Simulation summary

1. intermetallic LuAu4 [I4/m], (101) surface, 10.5 Å thin film: DFT (PBEsol) electronic DOS in a window of about ±0.2 eV centered on the Fermi energy 0.381 states/eV per atom
2. intermetallic NbRh [Pmma], (001) surface, 4.8 Å thin film: r2SCAN meta-GGA (remark: doubtful) electronic DOS in a window of about ±0.2 eV centered on the Fermi energy 0.848 states/eV per atom
3. tantalum niobium carbide (Ta2Nb2C3) [R-3m], (10-11) surface, 10.7 Å thin film: r2SCAN+SOC (remark: doubtful: the cells may differ in a second way, such as a distortion that only some of them made, so their differences needn't come from the stated change) electronic DOS in a window of about ±0.2 eV centered on the Fermi energy 0.380 states/eV per atom
4. tin selenide (Sn3Se4) [C2/m]: optB86b-vdW electronic DOS in a window of about ±0.2 eV centered on the Fermi energy 0.410 states/eV per atom